Computed values

* Ca3 S1 Se2 [Immm]: r²SCAN+rVV10 average Ca vibrational frequency ωav 182 cm⁻¹, average Se vibrational frequency ωav 135 cm⁻¹, average S vibrational frequency ωav 206 cm⁻¹
* Li1 Sb1 Sr1 [Pnma], n-type carriers: r²SCAN with spin–orbit coupling (remark: The undoped crystal's own electrons and holes change the coefficient by 10 μV/K or more up to 10¹⁸ per cm³ at 900 K, and the second set's often at heavier doping and lower temperature too. Those values hang on the gap, and on giving electrons and holes the same relaxation time. r2SCAN usually makes a gap too narrow. HSE06 gives these bands a gap of 1.01 eV) maximum power factor divided by relaxation time at 300 K 10 ×10¹⁰ W/(m K² s), maximum power factor divided by relaxation time at 600 K 30 ×10¹⁰ W/(m K² s), maximum power factor divided by relaxation time at 900 K 51 ×10¹⁰ W/(m K² s)